- isolated neutral Se–Pb atom pair, most stable electronic state found: scalar-relativistic r²SCAN highest occupied orbital energy (0.35 Å apart) -4.54 eV, highest occupied orbital energy (0.4 Å apart) -3.99 eV, highest occupied orbital energy (0.45 Å apart) -3.46 eV, highest occupied orbital energy (0.5 Å apart) -2.96 eV, highest occupied orbital energy (0.6 Å apart) -2.76 eV, highest occupied orbital energy (0.7 Å apart) -2.23 eV
- isolated neutral N–Cs atom pair, most stable electronic state found: scalar-relativistic r²SCAN highest occupied orbital energy (1.8 Å apart) -4.27 eV, highest occupied orbital energy (2 Å apart) -3.70 eV, highest occupied orbital energy (2.2 Å apart) -3.12 eV
- isolated neutral Ni–Sb atom pair, most stable electronic state found: scalar-relativistic r²SCAN highest occupied orbital energy (0.7 Å apart) -6.13 eV, highest occupied orbital energy (0.8 Å apart) -6.63 eV, highest occupied orbital energy (0.9 Å apart) -6.52 eV, highest occupied orbital energy (1 Å apart) -5.29 eV, highest occupied orbital energy (1.1 Å apart) -4.71 eV, highest occupied orbital energy (1.2 Å apart) -4.87 eV
- isolated neutral He–Pd atom pair, most stable electronic state found: scalar-relativistic r²SCAN highest occupied orbital energy (0.7 Å apart) -5.87 eV, highest occupied orbital energy (0.8 Å apart) -5.80 eV, highest occupied orbital energy (0.9 Å apart) -5.67 eV, highest occupied orbital energy (1 Å apart) -5.51 eV, highest occupied orbital energy (1.1 Å apart) -5.32 eV, highest occupied orbital energy (1.2 Å apart) -5.13 eV
- isolated neutral Se–Rb atom pair, most stable electronic state found: scalar-relativistic r²SCAN highest occupied orbital energy (0.7 Å apart) -3.65 eV, highest occupied orbital energy (0.8 Å apart) -3.03 eV, highest occupied orbital energy (0.9 Å apart) -2.47 eV, highest occupied orbital energy (1 Å apart) -1.98 eV, highest occupied orbital energy (1.1 Å apart) -2.63 eV, highest occupied orbital energy (1.2 Å apart) -2.61 eV
- isolated neutral P–Mo atom pair, most stable electronic state found: scalar-relativistic r²SCAN highest occupied orbital energy (0.2 Å apart) -4.37 eV, highest occupied orbital energy (0.25 Å apart) -4.43 eV, highest occupied orbital energy (0.3 Å apart) -4.42 eV, highest occupied orbital energy (0.35 Å apart) -4.36 eV, highest occupied orbital energy (0.4 Å apart) -3.58 eV, highest occupied orbital energy (0.45 Å apart) -3.45 eV
- isolated neutral Br–Lu atom pair, most stable electronic state found: scalar-relativistic r²SCAN highest occupied orbital energy (1.4 Å apart) -3.87 eV, highest occupied orbital energy (1.5 Å apart) -3.88 eV, highest occupied orbital energy (1.6 Å apart) -3.86 eV, highest occupied orbital energy (1.8 Å apart) -3.94 eV, highest occupied orbital energy (2 Å apart) -4.10 eV, highest occupied orbital energy (2.2 Å apart) -4.31 eV
- an isolated pair of neutral Sb and Bi atoms, lowest electronic state found: scalar-relativistic r²SCAN highest occupied orbital energy (1.5 Å apart) -4.51 eV, highest occupied orbital energy (1.6 Å apart) -4.78 eV, highest occupied orbital energy (1.8 Å apart) -5.28 eV, highest occupied orbital energy (2 Å apart) -5.70 eV, highest occupied orbital energy (2.2 Å apart) -6.00 eV, highest occupied orbital energy (2.4 Å apart) -6.05 eV
- isolated neutral K–Sb atom pair, most stable electronic state found: scalar-relativistic r²SCAN highest occupied orbital energy (0.6 Å apart) -3.79 eV, highest occupied orbital energy (0.7 Å apart) -3.80 eV, highest occupied orbital energy (0.8 Å apart) -3.11 eV, highest occupied orbital energy (0.9 Å apart) -3.60 eV, highest occupied orbital energy (1 Å apart) -4.26 eV, highest occupied orbital energy (1.1 Å apart) -4.16 eV
- an isolated pair of neutral Ar and Cu atoms, lowest electronic state found: scalar-relativistic r²SCAN highest occupied orbital energy (0.5 Å apart) -2.64 eV, highest occupied orbital energy (0.6 Å apart) -1.80 eV, highest occupied orbital energy (0.7 Å apart) -2.59 eV, highest occupied orbital energy (0.8 Å apart) -3.16 eV, highest occupied orbital energy (0.9 Å apart) -3.51 eV, highest occupied orbital energy (1 Å apart) -3.71 eV
- an isolated pair of neutral La and Tl atoms, lowest electronic state found: scalar-relativistic r²SCAN highest occupied orbital energy (0.4 Å apart) -5.49 eV, highest occupied orbital energy (0.45 Å apart) -4.43 eV, highest occupied orbital energy (0.5 Å apart) -4.31 eV, highest occupied orbital energy (0.6 Å apart) -5.33 eV, highest occupied orbital energy (0.7 Å apart) -3.24 eV, highest occupied orbital energy (0.8 Å apart) -3.43 eV
- isolated neutral Kr–La atom pair, most stable electronic state found: scalar-relativistic r²SCAN highest occupied orbital energy (0.35 Å apart) -3.60 eV, highest occupied orbital energy (0.4 Å apart) -3.94 eV, highest occupied orbital energy (0.45 Å apart) -3.45 eV, highest occupied orbital energy (0.5 Å apart) -3.82 eV, highest occupied orbital energy (0.6 Å apart) -3.28 eV, highest occupied orbital energy (0.7 Å apart) -2.10 eV